First-principles data

When 2H-stacked MoSe2 (P63/mmc) in which phosphorus substitutes for 2.08% of the selenium atoms (impurity density 6.7×10²⁰ cm⁻³) (layered bulk, neutral dopants in a periodic supercell, undoped r2SCAN+rVV10 lattice parameters, without SOC) is calculated with r2SCAN on r2SCAN+rVV10 geometries (remark: the same calculation in HSE06 missed its lab check), the optical effective mass along c (undoped host with as many holes in rigid bands) is 1.31 m_e and the optical effective mass perpendicular to c (undoped host with as many holes in rigid bands) is 0.895 m_e. We ran r2SCAN on r2SCAN+rVV10 geometries on 2H-WS2:V (P63/mmc, 12.5% W-site substitution, [V] = 2.3×10²¹ cm⁻³) (layered bulk, neutral dopants in a periodic supercell, undoped r2SCAN+rVV10 lattice parameters, without SOC) (remark: the same calculation in HSE06 missed its lab check) and found that its optical effective mass along c (undoped host with as many holes in rigid bands) is 1.12 m_e and its optical effective mass perpendicular to c (undoped host with as many holes in rigid bands) is 0.761 m_e. When hexagonal GaN (P63mc) with S substituting for 2.78% of the N atoms (1.2×10²¹ cm⁻³) (periodic charge-neutral doping, pristine r2SCAN lattice constants, SOC not included) is calculated with TASK on r2SCAN geometries (remark: the same calculation in HSE06 missed its lab check), the optical effective mass along c (undoped host with as many electrons in rigid bands) is 0.409 m_e and the optical effective mass perpendicular to c (undoped host with as many electrons in rigid bands) is 0.465 m_e. We ran HSE06 on r2SCAN geometries on hexagonal ZnO (P63mc) with Ge substituting for 2.78% of the Zn atoms (1.2×10²¹ cm⁻³) (periodic charge-neutral doping, pristine r2SCAN lattice constants, SOC not included) (remark: this method missed its lab check) and found that its optical effective mass along c (undoped host with as many electrons in rigid bands) is 0.520 m_e and its optical effective mass perpendicular to c (undoped host with as many electrons in rigid bands) is 0.540 m_e.